Computed values

1. Sn3As2P [C2/m]: SCAN+rVV10 E_mix (ref. SnP and SnAs, both C2/m) 3.762 meV per atom